When a nanosheet of ZrSn<sub>2</sub>S<sub>3</sub>Se<sub>3</sub> (at the lattice parameters of TiSn<sub>2</sub>S<sub>3</sub>Se<sub>3</sub>) is calculated with LDA (remark: doubtful), the electron affinity is 6.03 eV.
When WTiO<sub>4</sub> (Pmn2<sub>1</sub>) (under biaxial strain of -2% in the (001) plane) is calculated with r2SCAN, the d<sub>max</sub> from Ti to its first coordination shell is 2.054 angstrom and the ε<sub>⊥</sub> (normal to the (001) plane) is 2.386 %.
When Pb<sub>3</sub>S<sub>2</sub>Se (I4/mmm) ([001] axis strained by +1.5%, remaining dimensions unchanged) is calculated with PBEsol, the calculated band gap is 0.19 eV.
We ran PBE+D3(BJ) on 2H-tungsten(IV) selenide (P6<sub>3</sub>/mmc) (under biaxial strain of +2.4% in the (0001) plane) and found that its calculated band gap is 0.84 eV. Experiment gives WSe2 (P63/mmc) a band gap of 1.2 eV (n-type).